Computed values

Formula	Space group	Method	Bulk modulus [GPa]
BaSrNF	R3m	SevenNet-l3i5 (machine-learned potential)	43
Hf2SSe2Te	P3m1	PBE+D3(BJ)	33
ZnHgSSe	No. 156	Stillinger-Weber (force field)	71
Ga$_{2}$PAs	No. 5	PET-OMAD-S (machine-learned potential)	71
PdRuGeSi	No. 4	PET-MAD-S 1.6 (machine-learned potential)	181
Cu$_{2}$SeBr	No. 160	MACE-MPA-0 (machine-learned potential)	42
SiGeC$_{2}$	No. 115	MACE-MPA-0+D3(BJ) (machine-learned potential)	196
MoNbGe$_{2}$Si$_{2}$	No. 6	PET-MAD-S 1.6 (machine-learned potential)	161
Ca$_{2}$F$_{3}$Cl	No. 160	PET-MAD-S 1.6 (machine-learned potential)	52
Al$_{3}$CuNiPt	No. 160	PET-OMat-S (machine-learned potential)	105
PtSnSSe$_{3}$	No. 12	rev-vdW-DF2	39
Al$_{4}$SbAs$_{2}$P	No. 111	r2SCAN	73